Simulation summary

formula, space group, functional, formation energy per atom [eV per atom]
MgTiIrIn, "F-43m, No. 216", PBEsol, -0.42
Sc2TiGeO7, "Cm, No. 8", r2SCAN, -3.20